{"formula": "rhombohedral CaIn2As2", "sg": "R-3m", "xc": "an optimally tuned hybrid with spin-orbit coupling", "calculated bandgap [eV]": 0.22}
{"formula": "α-cristobalite SiO2", "xc": "HSE06", "calculated bandgap [eV]": 7.63, "experiment": "SiO2 (phase not stated): band gap = 9.0 eV (300 K)"}